Computed values

Formula & Case & Method & Remark & Energy of the heaped or upright form less the flat-lying form [eV] \\
\hline
Mg3 on θ-TaN(0001) terminated by a full NH layer in place of the next N & unreacted with the surface & RPBE & the same calculation in r2SCAN+rVV10 missed its lab check; rests on an intact structure that is metastable against reacting with the surface; an idealized termination & -0.10 \\